Computed values

PBEsol on r2SCAN+rVV10 geometries gives the Ruddlesden–Popper (RP) compound Ba3Hf2O7 (I4/mmm, fully optimized at zero pressure, axes referred to the Ruddlesden-Popper aristotype, a ≤ b) (remark: not checked against measurements) an a-axis Born effective charge averaged over the O atoms of -2.78 e, a mean O BEC along b of -2.78 e and an average c-axis Born charge of oxygen of -2.78 e.
PBEsol on r2SCAN+rVV10 geometries gives SrZrO3 perovskite ((111) layer biaxially strained by -2%, P21/c space group, pseudocubic axes a, b, c sorted from shortest to longest) (remark: not checked against measurements) an a-axis Born effective charge averaged over the O atoms of -2.80 e, a mean O BEC along b of -2.81 e and an average c-axis Born charge of oxygen of -2.81 e.
PBEsol on r2SCAN+rVV10 geometries gives a (001)-oriented rock-salt MgO/BeO superlattice (period of 1 + 1 cation layers, stress-free P21 structure, a ≤ b in pseudocubic notation) (remark: not checked against measurements; the rock-salt cell is probably only metastable) an a-axis Born effective charge averaged over the O atoms of -1.92 e, a mean O BEC along b of -1.76 e and an average c-axis Born charge of oxygen of -1.89 e.
PBEsol on r2SCAN+rVV10 geometries gives perovskite SrTiO3 with 1 Bi for Sr and 1 Na for Sr in 4 formula units (lowest arrangement found, stress-free, space group Pm, pseudocubic axes a ≤ b ≤ c) (remark: not checked against measurements) an a-axis Born effective charge averaged over the O atoms of -3.03 e, a mean O BEC along b of -3.06 e and an average c-axis Born charge of oxygen of -2.77 e.
PBEsol on r2SCAN+rVV10 geometries predicts that rutile TiO2 with 4 Ge for Ti in 8 formula units (one quasi-random cell, stress-free, space group Cm, the ideal rutile cell's axes a ≤ b) (remark: not checked against measurements) has an a-axis Born effective charge averaged over the O atoms of -2.56 e, a mean O BEC along b of -2.56 e and an average c-axis Born charge of oxygen of -2.95 e.
PBEsol on r2SCAN+rVV10 geometries predicts that a rutile (110) TiO2/SiO2 SL (3 and 1 cation planes in turn, stress-free, space group Pmma, the ideal rutile cell's axes a ≤ b) (remark: not checked against measurements; functionals give different space groups) has an a-axis Born effective charge averaged over the O atoms of -2.74 e, a mean O BEC along b of -2.74 e and an average c-axis Born charge of oxygen of -3.41 e.
PBEsol on r2SCAN+rVV10 geometries predicts that Pb-substituted rutile TiO2 (8-f.u. supercell, 2 Pb_Ti, 2 oxygen vacancies) (most stable configuration found, cell and ions fully relaxed, Cm symmetry, ideal rutile axes (a ≤ b)) (remark: not checked against measurements; the rutile cell is probably only metastable; the rutile cell is partly reconstructed) has an a-axis Born effective charge averaged over the O atoms of -3.00 e, a mean O BEC along b of -3.00 e and an average c-axis Born charge of oxygen of -2.82 e.
PBEsol on r2SCAN+rVV10 geometries gives rutile-type TiO2 with 1 substitutional Sr on the Ti sublattice and 2 interstitial H per 8-formula-unit cell (most stable configuration found, cell and ions fully relaxed, Cm symmetry, ideal rutile axes (a ≤ b)) (remark: not checked against measurements; the rutile cell is partly reconstructed) an a-axis Born effective charge averaged over the O atoms of -2.53 e, a mean O BEC along b of -2.67 e, an average c-axis Born charge of oxygen of -2.90 e, an a-axis Born effective charge averaged over the H atoms of 0.63 e, a mean H BEC along b of 0.44 e and an average c-axis Born charge of hydrogen of 0.31 e.
PBEsol on r2SCAN+rVV10 geometries gives perovskite CaTiO3 with 1 Y and 1 Ta both substituting for Ti per 8 formula units (lowest-energy configuration found, zero stress, space group P1, pseudocubic axes with a ≤ b ≤ c) (remark: not checked against measurements) an a-axis Born effective charge averaged over the O atoms of -2.91 e, a mean O BEC along b of -2.91 e and an average c-axis Born charge of oxygen of -2.79 e.
PBEsol on r2SCAN+rVV10 geometries gives anatase-type TiO2 containing 2 interstitial H and 1 Ti-site Zn for every 8 formula units (minimum-energy configuration among those examined, symmetry P1, at zero applied stress, ideal anatase axes ordered a ≤ b) (remark: not checked against measurements) an a-axis Born effective charge averaged over the O atoms of -3.03 e, a mean O BEC along b of -3.04 e, an average c-axis Born charge of oxygen of -2.48 e, an a-axis Born effective charge averaged over the H atoms of 0.82 e, a mean H BEC along b of 0.84 e and an average c-axis Born charge of hydrogen of 0.40 e.
PBEsol on r2SCAN+rVV10 geometries gives a (001) TiO2/ZrO2 SL (anatase) (repeated bilayers of 2 and 2 cation planes, free of stress, P21/m symmetry, axes follow the ideal anatase cell, labeled so that a ≤ b) (remark: not checked against measurements) an a-axis Born effective charge averaged over the O atoms of -2.88 e, a mean O BEC along b of -2.75 e and an average c-axis Born charge of oxygen of -2.62 e.